Computed values

r2SCAN0 predicts that Mg₃SSeTe (space group Imm2) has a calculated smallest direct gap of 3.941 eV.
r2SCAN+D4 gives ZnInAsSe (space group R3m) a calculated smallest direct gap of 0.606 eV.
HSE06 hybrid DFT gives AgPS (space group Pnma) (+2.4% biaxial strain in the (001) plane, other dimensions held) a calculated smallest direct gap of 0.914 eV, an energy relative to the unstrained cell of 8.636 meV/atom and a mean in-plane stress, positive in tension of 2.554 GPa.
Measurements on unstrained MgSe (zincblende, F-43m) find a band gap of 4.0 eV. HSE06 hybrid DFT predicts that rock-salt magnesium selenide (-1.5% uniaxial strain along [111]) has a calculated smallest direct gap of 3.464 eV.
HSE12 gives GeGa₂O₄ (space group Ama2) (+2% biaxial strain in the (010) plane, other dimensions held) a calculated smallest direct gap of 5.057 eV.
HSE06 hybrid DFT gives Cd₂InPN₄ (space group Pmn2₁) (on the lattice of Mg2InPN4) a calculated smallest direct gap of 2.085 eV.
MVS gives TlSiTe₃ (space group C2/m) a calculated smallest direct gap of 0.505 eV.
r2SCAN meta-GGA predicts that Li2SnO3 (space group Cmmm) (-1.2% uniaxial strain along [100]) has a calculated smallest direct gap of 3.478 eV.
Experiment gives unstrained ZnS (2H, P63mc) a band gap of 3.91 eV (2 K, gap at Gamma). optB88-vdW gives wurtzite zinc monosulfide (space group P6₃mc) (-0.8% uniaxial strain along [11-20]) a calculated smallest direct gap of 2.135 eV.
r2SCAN meta-GGA predicts that Pb₂Sb₂O₇ (lead pyroantimonate) (space group Imma) has a calculated smallest direct gap of 2.474 eV.
DD-PBE0 gives K₂MgH₃F (space group Immm) (+2% biaxial strain in the (001) plane) a calculated smallest direct gap of 6.724 eV.
HSE06 hybrid DFT predicts that HfTeH₂ (space group R3̄m) has a calculated smallest direct gap of 0.922 eV.